First-principles data

Q: What does RPBE on r²SCAN geometries give for a recoiling B atom in BN [F-43m] (bonded to 4 N, 184-atom cell at 0 K, kicked along [0.27 -0.77 1], 48° from pointing at a bonded neighbour, on a line that passes 0.6 Å from the B atom 2.5 Å ahead, one trajectory after a recoil of 117 eV) (remark: not checked against measurements)?
A: The potential energy over the perfect crystal's (at the trajectory's highest frame) is 81.82 eV.

Q: What does HSE06 give for As_Si–Mg_Si in 4H-SiC (4H polytype, charge 0, spin 1/2, on the quasi-cubic site of Si and the quasi-cubic site of Si, about C1 symmetry, nucleus: Si with 4 C at 1.87 to 1.89 Å, 1.87 Å from the atom with the most spin)?
A: The net spin on the atom (in its Voronoi cell) is 0.005 electrons, the net s spin on the atom (in its PAW sphere) is -0.003 electrons, the net p spin on the atom (in its PAW sphere) is -0.008 electrons and the net d spin on the atom (in its PAW sphere) is 0.011 electrons.

Task: estimate the TASK on r²SCAN geometries result for beryllium-doped 4H-SiC (P6_3mc) containing 1.3×10²¹ cm⁻³ of substitutional Be_C (2.78% of that sublattice) (ordered array of neutral impurities on quasi-cubic (k) sites, 4 nearest-neighbor Si, pure host's r2SCAN lattice, local symmetry 3m, spin-orbit coupling neglected) (remark: not checked against measurements; another form is close in energy, and other methods may prefer it; the valence band edge is ill-defined).
Answer: calculated mean energy of the majority-spin Be p level in the gap (above the valence band edge) 0.52 eV, calculated bottom of the majority-spin Be p level in the gap (above the valence band edge) 0.14 eV, calculated top of the majority-spin Be p level in the gap (above the valence band edge) 0.69 eV, filling of the majority-spin Be p level in the gap 100 % and share on Be of the majority-spin Be p level in the gap 27 %

Task: estimate the r²SCAN on HSE06 geometries result for Al on Y's site in cubic Y2O3 [Ia-3] (charge -1, spin 1/2, on the Y site with 6 O at a mean 2.28 Å, about C1 symmetry, nucleus: O with 4 Y at 2.21 to 2.28 Å, 4.14 Å from the atom with the most spin) (remark: in a test radical the isotropic part was over 25% off the all-electron value).
Answer: isotropic ¹⁷O hyperfine coupling a -16.7 MHz and axial ¹⁷O hyperfine coupling b (A∥ = a + 2b) -3.31 MHz